Calculations on tetragonal intermetallic Ti₆Ni₄InGa in I4/mmm, no. 139 with DFT (LDA) (remark: doubtful: it includes the strain energy of another functional's geometry) yield an energy of mixing from Ti3Ni2Ga and Ti3Ni2In in the P4/mmm structure of 10.90 meV/atom.